Relaxed structures from a DFT study of the etch step (*O)2Si(OH)2 + H2O(g) → (*O)Si(OH)3 + *OH (H2O breaking the Si-O back bond, with a neighbouring group of the surface as the proton's relay; once the site has reacted with 1 H2O) on α-cristobalite SiO2(101) with 4.9 single silanols per nm²

They can include metastable forms, forms that only their symmetry keeps from distorting, and reference structures, such as a clean host or a free molecule. Many lattices were held, and may come from another functional. Learned potentials proposed many of the starting structures, and made any amorphous part.

A slab (20 H, 66 O and 32 Si atoms), relaxed in r2SCAN+rVV10 with the first 40 atoms held:
118
Lattice="12.8567 0 0 -2.0524 12.6918 0 0 0 25" pbc="T T F"
H 7.08 2.814 6
H 3.353 5.987 6
H -0.375 9.16 6
H 8.755 12.333 6
H 1.73 0.184 6.474
H 10.859 3.357 6.474
H 7.132 6.53 6.474
H 3.405 9.703 6.474
O 5.86 1.102 7.332
O 2.133 4.275 7.332
O 11.262 7.448 7.332
O 7.535 10.621 7.332
Si 6.589 2.542 7.355
Si 2.862 5.715 7.355
Si -0.866 8.888 7.355
Si 8.264 12.061 7.355
Si 2.254 0.295 7.843
O 9.267 0.518 7.774
Si 11.383 3.467 7.843
O 5.539 3.691 7.774
Si 7.656 6.64 7.843
O 1.812 6.864 7.774
Si 3.929 9.813 7.843
O 10.941 10.037 7.774
O 0 2.816 7.898
O 9.129 5.989 7.898
O 5.402 9.162 7.898
O 1.675 12.335 7.898
Si 5.232 0.017 8.345
O 2.383 1.84 8.29
Si 1.505 3.19 8.345
O 11.512 5.013 8.29
Si 10.634 6.363 8.345
O 7.785 8.186 8.29
Si 6.907 9.536 8.345
O 4.058 11.358 8.29
O 7.806 2.577 8.414
O 4.078 5.75 8.414
O 0.351 8.923 8.414
O 9.481 12.096 8.414
Si 9.112 1.72 8.847
Si 1.649 8.062 8.846
Si 10.776 11.239 8.848
O 10.408 2.682 8.865
Si 5.38 4.893 8.853
O 6.681 5.848 8.865
O 2.95 9.022 8.869
O -0.77 12.186 8.868
O 1.538 3.92 9.774
O 10.677 7.014 9.819
O 6.928 10.162 9.832
O 5.198 0.573 9.883
O 8.962 1.135 10.342
O 1.439 7.445 10.324
O 10.53 10.671 10.337
O 5.218 4.297 10.351
O 0.331 2.136 11.205
Si 0.917 3.642 11.224
O 9.198 5.366 11.217
Si 4.518 0.462 11.348
Si 10.002 6.773 11.257
O 5.499 8.471 11.255
Si 6.265 9.899 11.283
O 1.678 11.741 11.495
O 3.485 1.698 11.579
O -0.214 4.742 11.574
O 9 7.984 11.596
O 5.182 11.043 11.667
Si 9.562 1.384 11.827
Si 1.948 7.616 11.848
Si 5.721 4.501 11.88
Si 11.071 10.832 11.851
H 5.563 11.923 11.867
O 11.06 0.809 11.958
O 3.422 7.001 12.046
O -0.346 10.106 11.966
O 7.193 3.881 12.139
O 9.623 2.956 12.206
O 2.062 9.186 12.228
Si 12.595 1.112 12.32
O 2.103 3.835 12.301
Si 8.739 4.298 12.348
O 5.825 6.062 12.261
O -1.543 12.382 12.251
O 11.156 6.763 12.393
Si 4.95 7.419 12.365
O 7.438 9.933 12.396
Si 1.155 10.507 12.388
O 5.62 0.588 12.529
Si 3.315 2.853 12.721
Si -0.396 5.869 12.73
O 8.608 0.522 12.802
O 4.698 3.695 12.848
O 0.9 6.838 12.81
Si 8.761 9.09 12.761
O 10.025 10.102 12.843
H 4.731 11.038 13.525
H 8.226 0.936 13.601
O -0.086 1.805 13.782
O 8.954 4.951 13.827
O 5.03 8.063 13.847
O 1.214 10.927 13.98
Si 5.862 0.266 14.11
H 0.832 1.855 14.106
O 2.824 2.259 14.144
O -0.749 5.148 14.148
H 9.865 4.929 14.159
H 5.901 8.248 14.22
O 8.454 8.36 14.179
H -0.363 4.279 14.312
H 8.783 7.464 14.307
O 4.404 11.481 14.327
H 1.563 10.228 14.545
H 3.428 1.626 14.6
H 6.663 2.312 14.578
O 6.912 1.387 14.683
H 1.836 12.338 14.774
O 4.478 0.408 14.972
